First-principles data

According to r2SCAN meta-GGA, Zr3Sn (Pm-3m) has a theoretical density of 7.31 g/cm^3, an energy above the lowest-energy combination of other phases of 30 meV/atom, a cohesion energy of 5.48 eV/atom and a total DOS at the Fermi energy of 0.98 per eV per atom.
According to r2SCAN+D4, (AsCl3)(BrCl) (P1) has a calculated minimum direct band gap of 2.64 eV.
According to r2SCAN meta-GGA, Ba2ZnUO6 (barium zinc uranium oxide) (Fm-3m) has a magnetic moment of 0.0 μB/atom.
According to r2SCAN meta-GGA, intermetallic YNi3Ga2 (P6/mmm) has a ΔEf of -0.6 eV/atom.